Simulation summary

Within r²SCAN+rVV10, phenol adsorbed on Ru(0001), with a full layer of H in fcc hollows (0.99 intact molecules per nm²) is found to have a minimum nonbonded O(ads)···Ru(surf) distance of 3.49 Å.